| crystal | space group | case | method | remark | result |
|---|---|---|---|---|---|
| complex formation step CH<sub>4</sub>N<sub>2</sub>O + [Ru(H<sub>2</sub>O)<sub>6</sub>]³⁺ ⇌ [Ru(CH<sub>4</sub>N<sub>2</sub>O)(H<sub>2</sub>O)<sub>5</sub>]³⁺ + H<sub>2</sub>O in aqueous medium | - | ligand, in any protonation state: urea | LC-ωPBE-D3(BJ)/SMD//B3LYP-D4 with no outer waters | the same calculation in ωB97M-V/SMD missed its lab check; the method's mean absolute error on like measurements is 8.8 log units | lg K for complex formation at 25 °C 3.7 |
| gaseous Al(allyl)2 | - | name: bis(allyl)aluminium | CCSD(T)//ωB97X-D3(BJ) | not checked against measurements | VIE 6.70 eV; first adiabatic ionization energy 5.86 eV; vertical electron affinity 0.96 eV; electron affinity (adiabatic) 1.35 eV; VDE of the anion 1.61 eV |
| amorphous In-Ga-Zn-O (In:Ga:Zn = 3:1:1) | - | In atom (neighbours O at 2.03, 2.15, 2.16, 2.16, 2.38 and 2.55 Å; nearest metal Zn at 3.00 Å; 2.77 Å from the defect) at interstitial H (charge +1; as a hydroxyl; nearest metals In at 2.6 Å, In at 2.6 Å, In at 2.8 Å, In at 2.9 Å and In at 3.1 Å) | LAK ΔSCF on r2SCAN geometries | not checked against measurements; a learned potential made the glass; without the cell's charged background, about 0.2 eV higher per unit of positive charge | E<sub>B</sub>(In 3d) − ⟨E<sub>B</sub>(In 3d, defect-free film)⟩ 0.06 eV |
| monoclinic HfO2 | P21/c | vanadium (V, which isn't a vacancy) on Hf's site, net spin 0 μB at charge +1 and 1 μB at charge 0 | HSE | the host also self-traps holes; such energies were too low in their lab check | vertical emission energy for recombination of a valence band hole with the defect in charge state 0 0.59 eV; vertical absorption energy for exciting a valence band electron to the defect at charge +1 2.81 eV |
| SiGe (F-43m) with B on 1.56% of the Ge sites (3.7×10²⁰ cm⁻³) | - | ordered alloy, periodic array of neutral dopants, at the undoped r2SCAN lattice | r²SCAN | not checked against measurements | mean lattice strain Δa/a on cell relaxation -0.263 %; fractional lattice constant change divided by dopant number density -7.18 Å³; theoretical bandgap shift caused solely by the dopants' lattice strain -0.012 eV |
| amorphous Si3N4 with 4.3 NH2 and 4.3 NH per nm² | - | reaction N-H* + TiCl4 → N-TiCl3* + HCl at a full inhibitor layer of acetic acid (bound by AcOH + NH2* → C2H3O2* + NH3; 4.3 per nm²), less one molecule per cell,, 1.16 nm² cell, gas at 10 Pa | transition-state theory on HSE06-D3(BJ)//r2SCAN+rVV10 | not checked against measurements; its edge-sharing tetrahedra may be unusually reactive; one patch of a glass that a learned potential made; the slab has a lower form; with estimated vibrations | Arrhenius parameter E<sub>a</sub> for the rate constant from the adsorbed state at 250 °C 1.32 eV; log k (base 10, k in s⁻¹) for the surface reaction from the adsorbed state at 250 °C 0.3; log10 of the reverse rate constant in s⁻¹ at 250 °C 9.6; log10 of the reactive sticking probability at 250 °C -2.0 |
| Sr-doped polar orthorhombic ZrO<sub>2</sub> (Pca2₁) with Sr on 3.12% of cation sites and charge-compensating vacancies on 1.56% of O sites | - | biaxially strained (-3%) (001) film, single Zr<sub>31</sub>SrO<sub>63</sub> SQS, coherent polarization reversal, O-crossing path through Pbcm (cation planes traversed) | DFT-LDA | the same calculation in r2SCAN+rVV10 missed its lab check; real films switch at far lower fields | theoretical intrinsic coercivity from the steepest slope of the polarization-reversal path, forward 16.2 MV/cm; intrinsic coercive field from the maximum slope of the switching path, backward 20.2 MV/cm |
| aqueous C<sub>5</sub>H<sub>6</sub>N⁺ ion | - | singlet; ligand, in any protonation state: pyridine | ωB97M-V/SMD//B3LYP-D4 with no outer waters | - | IAO charge on the most negative donor atom -0.25 e; q<sub>IAO</sub>(most positive H) 0.392 e |